First-principles data

FeIr₅ intermetallic in Cm
functional: DFT (r2SCAN)
electronic density of states at the Fermi level N(EF): 0.91 per eV per atom

CuTeSe2 in Cm
functional: r2SCAN+rVV10
electronic density of states at the Fermi level N(EF): 0.28 per eV per atom

scandium zirconium nitride ScZr₆N₈ in Fm3̄m
functional: DFT (r2SCAN)
electronic density of states at the Fermi level N(EF): 0.16 per eV per atom

Sr₂Ga₃Al intermetallic in Fmmm
functional: DFT (r2SCAN)
electronic density of states at the Fermi level N(EF): 0.42 per eV per atom

Sc2Nb4Zn3C3 in C2/c
functional: DFT (r2SCAN)
electronic density of states at the Fermi level N(EF): 0.47 per eV per atom

RhPt₄In intermetallic in C2/m
functional: DFT (r2SCAN)
electronic density of states at the Fermi level N(EF): 1.06 per eV per atom

YGa₃ intermetallic in P6₃/mmc
functional: DFT (r2SCAN)
electronic density of states at the Fermi level N(EF): 0.25 per eV per atom

PdIn₂ intermetallic in Fddd
functional: DFT (r2SCAN)
electronic density of states at the Fermi level N(EF): 0.31 per eV per atom

Ag4ZnSn in P4/mmm
functional: DFT (r2SCAN)
electronic density of states at the Fermi level N(EF): 0.25 per eV per atom

Ba₃SrAu₃ intermetallic in P2₁/m
functional: DFT (r2SCAN)
electronic density of states at the Fermi level N(EF): 0.65 per eV per atom

lithium silver copper fluoride Li₄AgCu₃F₁₂ in Im3̄
functional: r2SCAN+U
electronic density of states at the Fermi level N(EF): 0.48 per eV per atom

TiPtAl intermetallic in P6̄2c
functional: DFT (r2SCAN)
electronic density of states at the Fermi level N(EF): 0.43 per eV per atom

Zr5Cu4Al in P4/mmm
functional: DFT (r2SCAN)
electronic density of states at the Fermi level N(EF): 0.60 per eV per atom

Ru₂Ga intermetallic in I4/mmm
functional: DFT (r2SCAN)
electronic density of states at the Fermi level N(EF): 0.65 per eV per atom

Sr6InSi2 in Immm
functional: DFT (r2SCAN)
electronic density of states at the Fermi level N(EF): 0.65 per eV per atom

Np₂Co₂In intermetallic in P4/mbm
functional: DFT (r2SCAN)
electronic density of states at the Fermi level N(EF): 1.00 per eV per atom

MnPt₅Zn₂ intermetallic in I4/mmm
functional: DFT (r2SCAN)
electronic density of states at the Fermi level N(EF): 0.59 per eV per atom

Mg₉Sn₅ intermetallic in R3̄
functional: DFT (r2SCAN)
electronic density of states at the Fermi level N(EF): 0.005 per eV per atom

rhodium zinc tin boride Rh₅Zn₂SnB₂ in P4/mbm
functional: DFT (r2SCAN)
electronic density of states at the Fermi level N(EF): 0.23 per eV per atom

BaAuSn2Ge in I4mm
functional: DFT (r2SCAN)
electronic density of states at the Fermi level N(EF): 0.20 per eV per atom

La3YAl8 in P3m1
functional: DFT (r2SCAN)
electronic density of states at the Fermi level N(EF): 0.65 per eV per atom

cerium rhodium carbide CeRhC₂ in P4₃
functional: DFT (r2SCAN)
electronic density of states at the Fermi level N(EF): 0.25 per eV per atom

SrPdIn intermetallic in Pbcm
functional: DFT (r2SCAN)
electronic density of states at the Fermi level N(EF): 0.44 per eV per atom

TaPd₂Au intermetallic in Pmmm
functional: DFT (r2SCAN)
electronic density of states at the Fermi level N(EF): 0.53 per eV per atom